crystal, symmetry, theory, lowest q = 0 optical phonon frequency ν_opt (minus sign if imaginary) [1/cm]
Pb6CdTe7, "I4/mmm, #139", hybrid DFT (HSE06), -54.84